We ran optB88-vdW//rev-vdW-DF2 on Al(CH3)3* → Al(CH3)2* + CH3* on F-precovered, Al-terminated Al3Ta(110) (15.1 F/nm²) (1.4 nm² cell) (remark: the same calculation in rev-vdW-DF2 missed its lab check on clean surfaces' barriers; the surface itself rearranges; the layer rearranges into a lower form than its reference; the layer has a lower arrangement that the search missed; counts from the reactant's rearranged layer; the top may be too high, as its layer is in a higher form than the reactant's; the search may have missed a lower arrangement of the layer; may include a further rebuilding of the surface; the path may rise further; only an estimate, as no saddle converged) and found that its barrier height from the adsorbed reactant to the transition state is 0.84 eV.
We ran r2SCAN+rVV10//rev-vdW-DF2 on Ni(C2H5)Cl* → NiCl* + C2H5* on Al-terminated Ni2Al3(10-11) (remark: the same calculation in rev-vdW-DF2 missed its lab check) and found that its barrier height from the adsorbed reactant to the transition state is 0.57 eV.
When the bond-breaking step CH3CH2OH* → CH2CH2OH* + hydrogen adatom on molybdenum (110) with a preadsorbed CH2CHCHCH2 density of 1.8 nm⁻² (1.12 nm² cell) is calculated with RPBE//rev-vdW-DF2 (remark: the layer has a lower arrangement that the search missed), the barrier height from the adsorbed reactant to the transition state is 1.04 eV, the reverse activation barrier from the separately adsorbed products is 1.09 eV and the transition-state energy relative to that on the clean surface, both referenced to the gas phase is 0.30 eV.
When Ir(acac)3* ⟶ Ir(CH3C(O)CC(CH3)O)(acac)2* + H* over Ir(211) at a precoverage of 5.5 CH3 nm⁻² (1.82 nm² cell, acac: acetylacetonate) is calculated with rev-vdW-DF2 (remark: this method missed its lab check on clean surfaces' barriers), the barrier height from the adsorbed reactant to the transition state is 0.93 eV and the transition-state energy relative to that on the clean surface, both referenced to the gas phase is 2.46 eV.
When the reaction Si2H6* → SiH3SiH2* + H* on Si-terminated MnP-type RhSi(011) (axes b < a < c) precovered with 4.4 PF3 per nm² (1.58 nm² cell) is calculated with optB88-vdW//rev-vdW-DF2 (remark: the same calculation in rev-vdW-DF2 missed its lab check on clean surfaces' barriers; an adsorbed state may be short-lived), the barrier height from the adsorbed reactant to the transition state is 0.27 eV and the reverse activation barrier from the separately adsorbed products is 0.49 eV.
When Ru(acac)2(CO)2* → Ru(acac)(CO)2* + acac* on Ru(0001)/B (23.9 B per nm²) (1.59 nm² cell, acac: acetylacetonate) is calculated with RPBE//rev-vdW-DF2 (remark: the surface itself rearranges; the search may have missed a lower arrangement of the layer; only an estimate, as no saddle converged; the reactant is unbound in this method, so this means little), the barrier height from the adsorbed reactant to the transition state is 2.40 eV.
We ran rev-vdW-DF2 on ethylcyclopentadienyl elimination from surface-bound Al(CH3CH(CH2)CH3)2(EtCp) to Al(CH3CH(CH2)CH3)2* + EtCp* on the Al/Ru-terminated (110) surface of RuAl (remark: this method missed its lab check; an adsorbate's ring lies on the surface, and has nearly left its metal) and found that its barrier height from the adsorbed reactant to the transition state is 0.23 eV.
We ran rev-vdW-DF2 on the reaction MoH2Cp2* → MoH2(Cp)* + (Cp)* on Si-terminated tetragonal MoSi2(112) precovered with 3.0 (Cp) per nm² (1.65 nm² cell) (remark: this method missed its lab check on clean surfaces' barriers; the saddle has no imaginary mode on a rigid slab; the search may have missed a lower arrangement of the layer; a lower path may have been missed; DFT didn't follow the whole path) and found that its barrier height from the adsorbed reactant to the transition state is 1.89 eV and its E_a,app (from the gas-phase reactant) is 0.99 eV.
When the splitting of surface-bound NbI5 into adsorbed NbI4 and one iodine adatom on the silicon-terminated (10-12) face of NbSi2 precovered with 9.8 hydrogen atoms per square nanometer (1.53 nm² cell) is calculated with optB88-vdW//rev-vdW-DF2 (remark: the same calculation in rev-vdW-DF2 missed its lab check on clean surfaces' barriers; the surface itself rearranges; the layer rearranges into a higher form than its reference, and a lower one may exist), the barrier height from the adsorbed reactant to the transition state is 0.20 eV and the transition-state energy relative to that on the clean surface, both referenced to the gas phase is 1.13 eV.
We ran RPBE//rev-vdW-DF2 on the reaction Si2Cl6* → SiCl2SiCl3* + Cl* on Ni-terminated δ-Ni2Si(100) (axes b < a < c) precovered with 3.8 Cl per nm² (1.05 nm² cell) (remark: the layer rearranges into a higher form than its reference, and a lower one may exist; DFT didn't follow the whole path; the reactant is unbound in this method, so this means little) and found that its barrier height from the adsorbed reactant to the transition state is 0.89 eV.
We ran optB88-vdW//rev-vdW-DF2 on the reaction Al(CH3)2Cl* → Al(CH3)Cl* + CH3* on Al-terminated γ-TiAl(110) precovered with 4.4 N(CH3)2 per nm² (1.37 nm² cell) (remark: the same calculation in rev-vdW-DF2 missed its lab check on clean surfaces' barriers) and found that its barrier height from the adsorbed reactant to the transition state is 1.22 eV and its E_a,app (from the gas-phase reactant) is 0.57 eV.
We ran rev-vdW-DF2 on the reaction Al(N(CH3)2)Cl2* → Al(N(CH3)2)Cl* + Cl* on Al/Cu-terminated θ-CuAl2(101) (remark: this method missed its lab check) and found that its barrier height from the adsorbed reactant to the transition state is 0.42 eV and its E_a,app (from the gas-phase reactant) is -1.70 eV.